## Al1 Cu1 Hg2 S1 Se3 in Cm, No. 8
GGA-PBEsol results
average volume per atom: 24 Å³ per atom

## LaSc2Ga3 in P4/mmm
vdW-DF-cx results
average volume per atom: 21 Å³ per atom